First-principles data

Sr2Pt2Zn (C2/c)
functional: r2SCAN
states at the Fermi level per eV per atom of its element (Sr 4d): 0.32
states at the Fermi level per eV per atom of its element (Pt 5d): 0.14
states at the Fermi level per eV per atom of its element (Zn 3d): 0.008

Ta<sub>4</sub>FeGa (#124)
functional: r2SCAN
sizes of spin moments (with spin-orbit coupling, Fe): 1.65 μB

Li4BiRhO6 (C2)
functional: r2SCAN
hole mass (along b): 3.7 m_e
hole mass (at 3° from a): 4.5 m_e
hole mass (at 3° from the normal to the ab plane): 6.3 m_e

Mn<sub>2</sub>CoGa (#44)
functional: r2SCAN
mean Bader basin volume (Mn): 12.1 Å³
mean Bader basin volume (Co): 13.5 Å³
mean Bader basin volume (Ga): 14.6 Å³

Na2ZnU2(C2O4)6·4H2O (P-1, No. 2)
functional: r2SCAN+U
distance to the next valence band of its spin: 0.15 eV

NbV<sub>5</sub>Mn<sub>6</sub> (#65)
functional: r2SCAN
net moment: 0.18 μB/atom

Ba8Au2S (C2/m)
functional: r2SCAN
plasma frequency: 1.47 eV
rms Fermi velocity: 2.52 ×10⁵ m/s
resistivity times mean free path: 61.7 ×10⁻¹⁶ Ω m²
lowest plasma frequency: 1.11 eV
highest plasma frequency: 1.96 eV
resistivity times mean free path along best axis: 36.0 ×10⁻¹⁶ Ω m²

Cu<sub>6</sub>TiTaS<sub>8</sub> (#115)
functional: r2SCAN
quadrupole coupling size (Ta): 18.3 MHz
highest NQR line (Ta): 3.92 MHz

Nb4CoSi (P4/mcc)
functional: r2SCAN
mean Bader charge (Nb): 0.63 e
mean Bader charge (Co): -1.30 e
mean Bader charge (Si): -1.23 e

Y<sub>6</sub>NiZn<sub>5</sub> (#65)
functional: r2SCAN
bulk modulus: 68 GPa

YIrBi (P-62m)
functional: r2SCAN
electrons per atom (filled shells, Bi 6p): 3.4
band centre from the Fermi level (filled shells, Bi 6p): -4.00 eV

Sr2Cu3InGa4 (P-4m2)
functional: r2SCAN
bulk modulus: 67 GPa

Pt<sub>5</sub>SnP (#123), 119Sn Mössbauer spectrum
functional: r2SCAN
isomer shift against CaSnO3 or SnO2 (Sn): 1.33 mm/s
quadrupole splitting (Sn): -0.43 mm/s
field gradient Vzz (Sn): 5.19 ×10²¹ V/m²
field gradient's asymmetry (Sn): 0.00

Nb<sub>4</sub>GaC<sub>2</sub>Sb (#187)
functional: r2SCAN
mean Bader basin volume (Nb): 13.6 Å³
mean Bader basin volume (Ga): 20.2 Å³
mean Bader basin volume (C): 11.7 Å³
mean Bader basin volume (Sb): 23.6 Å³

Ti<sub>5</sub>TaCo<sub>4</sub> (#123)
functional: r2SCAN
calculated band gap with spin-orbit coupling: 0.00 eV

ScZrCu<sub>3</sub> (#12)
functional: r2SCAN
plasma frequency: 2.28 eV
rms Fermi velocity: 2.73 ×10⁵ m/s
resistivity times mean free path: 27.0 ×10⁻¹⁶ Ω m²
lowest plasma frequency: 1.94 eV
highest plasma frequency: 2.50 eV
resistivity times mean free path along best axis: 22.0 ×10⁻¹⁶ Ω m²

Ce3W2N6 (I4/mmm)
functional: r2SCAN
field gradient Vzz (W): 36.1 ×10²¹ V/m²
field gradient's asymmetry (W): 0.00

Co<sub>5</sub>CuGa<sub>4</sub> (#123)
functional: r2SCAN
nearest neighbours (Co–Ga): 2.46 Å
nearest neighbours (Co–Cu): 2.48 Å

C10H12AgN5O3 (C2/c, No. 15)
functional: r2SCAN+rVV10
volume: 9.9 Å³/atom

K<sub>3</sub>Tm<sub>2</sub>ScSe<sub>6</sub> (#12)
functional: r2SCAN+rVV10
electron mass (along b): 0.54 m_e
electron mass (at 3° from a): 0.56 m_e
electron mass (at 3° from the normal to the ab plane): 0.94 m_e

CaLa<sub>2</sub>Mg<sub>3</sub> (#123)
functional: r2SCAN
nearest neighbours (La–Mg): 3.42 Å
nearest neighbours (Ca–Mg): 3.45 Å

MgTaPd2 (P4/mmm)
functional: r2SCAN
quadrupole coupling size (Pd): 24.2 MHz
highest NQR line (Pd): 7.26 MHz

Li<sub>2</sub>V(AsO<sub>4</sub>)(CO<sub>3</sub>) (#11)
functional: r2SCAN
distance to the next valence band of its spin: 0.15 eV

SrUF<sub>6</sub> (#225)
functional: r2SCAN+U
nearest neighbours (U–F): 2.19 Å
nearest neighbours (Sr–F): 2.42 Å